DFT results

| Crystal | Symmetry | System | Functional | Remark | Result |
|---|---|---|---|---|---|
| amorphous-state ZrF₄ | - | reaction Zr* + 4 F* + 4 Al(CH3)3(g) → Zr vacancy + Zr(CH3)4(g) + 4 AlF(CH3)2(g) at a top Zr atom (originally bonded to 6 F), 1.39 nm² cell | HSE06-D3(BJ)//r2SCAN+rVV10 | r2SCAN+rVV10 missed its lab check on which materials etch; one site of one small amorphous model | overall reaction energy per atom removed 4.10 eV |
| 4H-silicon carbide | - | complex formed by a Sc-for-Si substitution and a C vacancy defect, on the hexagonal site of C and the quasi-cubic site of Si, net spin 0 μB at charge +1 and 1 μB at charge 0 | HISS | such barriers missed their lab check, and real ones can be far lower | Marcus capture barrier (electron capture at charge +1) 0.78 eV; classical capture barrier from the configuration-coordinate curves (hole capture at charge 0) 0.77 eV; Marcus capture barrier (hole capture at charge 0) 0.77 eV |
| a-SiO₂ surface at a coverage of 4.1 OH/nm² | - | band of the Si-O stretch of OH bonded to Si (the lower in wavenumber of 2 such; one mode per cell) at the reacting site before the step O-SiHCl2* + H2O → O-SiHCl(OH)* + HCl (earlier: SiHCl3 binds at O-H and loses Cl as HCl), 1.5 nm² cell | rev-vdW-DF2 | not checked against measurements; one small patch, and a learned potential made the glass | infrared intensity (per cell, field normal to the surface) 19 km/mol |
| zinc-blende GaP | F-43m | Cd on Ga's site next to Cd on Ga's site, charge -1, spin 1/2, about C2v symmetry, nucleus: Cd with 4 P at 2.48 to 2.52 Å, part of the defect, 2.52 Å from the atom with the most spin, mean of 2 alike | PBEsol on HSE06 geometries | - | net spin on the atom (in its Voronoi cell) 0.035 electrons |
| clean rutile SnO₂(110) | - | band of the Mo-O stretch of O bonded to Mo (one mode per cell) at the reacting site after the step MoO2Cl2 → MoO2Cl* + Cl*, 1.3 nm² cell | r2SCAN+rVV10 | such values missed their lab check in r2SCAN+rVV10; the product may have lower forms | harmonic wavenumber 1048 cm-1 |
| O_i in a-Ga-Zn-O (Ga:Zn = 5:1) | - | mean over sites, Fermi level at the conduction band minimum, against ½O2 | hybrid DFT (HSE06) | a learned potential made the glass; not checked against measurements, and a related check on crystals missed | formation energy (charge 0) 1.18 eV; formation energy (charge -2) -2.19 eV |
| Ge dangling bond (backed by two Si and one Ge) with N in place of the Ge near the interface of SiO2 on relaxed Si0.5Ge0.5(001) | - | 0.5 Å into the Si0.5Ge0.5 from interface 2 | hybrid DFT (HSE06) | one site in one model; shallow levels aren't counted | stable charge across the gap of Si0.5Ge0.5 0.00 e |
| ruthenium | #194 | Si–Si solute pair (both atoms on Ru lattice sites), 96-site supercell, 2.84 Å apart, on lattice sites 2.65 Å apart, sharing 4 host neighbours | RPBE on rescaled r2SCAN geometries | the same calculation in r2SCAN missed its lab check on indium's pairs in Cu and Ag; the interaction reaches far, so further shells and periodic images may matter; may not be converged with the k-mesh | binding energy (positive if they attract) -0.003 eV |